Computed values

compound & symmetry & system & functional & remark & top optical phonon [cm⁻¹] \\
\hline
BaCaPBr & R-3m & - & PBEsol & without LO-TO splitting & 257 \\
ScNbCu4Ga2 & P4/mmm, #123 & - & MACE-MPA-0 (machine-learned potential) & without LO-TO splitting & 207 \\
TiSn2TaO6 & Fm-3m, #225 & - & SevenNet-0 (machine-learned potential) & without LO-TO splitting & 814 \\
Hg2Zn2SeTe3 & P-4m2 & - & PBEsol & without LO-TO splitting & 187 \\
HfPtSSe3 & Pm & - & BEEF-vdW & without LO-TO splitting & 355 \\
TiPt7 & Fm-3m, #225 & - & PET-OMat-S (machine-learned potential) & without LO-TO splitting & 188 \\
UCoGa5 & P4/mmm, #123 & +1% axial strain in the [001] direction & r2SCAN & without LO-TO splitting & 261 \\
TaSn & P6_3/mmc, #194 & - & r2SCAN & without LO-TO splitting & 232 \\
La4Al3 & R-3, #148 & - & PBEsol & without LO-TO splitting & 235 \\
Cu4CdHgI8 & Amm2, #38 & - & PET-OMat-S (machine-learned potential) & without LO-TO splitting & 138 \\
Pt3Cu2 & R-3m, #166 & - & PET-OMAD-S (machine-learned potential) & without LO-TO splitting & 251 \\
Ga4Al4N5As3 & P3m1, #156 & - & PET-OMat-S (machine-learned potential) & without LO-TO splitting & 757 \\